amorphous oxide with a metal composition of In:Ga:Zn = 2:1:3, O atom (bonded to 1 In, 1 Ga and 2 Zn; 3.15 Å from the defect) at an O vacancy holding one H (charge -1; as H on metal; the missing O was bonded to 2 In and 1 Ga; nearest metals In at 1.9 Å, Ga at 1.9 Å, In at 2.4 Å, Zn at 2.6 Å and Zn at 3.3 Å) by r2SCAN meta-GGA (remark: not checked against measurements; a learned potential made the glass; it may ionize in a larger cell; metals trap two of the electrons, and in HSE06 such forms are almost never as stable as charge +1; without the cell's charged background, about 0.2 eV higher per unit of positive charge; with the core hole its sign may differ) → initial-state O 1s core-level binding energy shift relative to the O average in the defect-free film -0.07 eV, initial-state O 1s core-level shift (CLS) from the same atom's binding energy in the pristine structure -0.18 eV
bare (110)-oriented tantalum surface, surface Ta atom (bonded to 2 H and 10 Ta, and to S of the adsorbate; 0.1 Å above the adsorbate-free surface's top heavy atom) beside reacted H2S (split into S (on Ta) and 2 × H (on Ta)), adsorbate coverage of 0.81 per nm² by r²SCAN+rVV10 (remark: other products may be lower) → Ta–H bond length 2.04 Å, Ta-Ta bond length (min) 2.87 Å, Ta-Ta bond length (max) 3.37 Å, Ta(surface)-S(adsorbate) bond distance 2.77 Å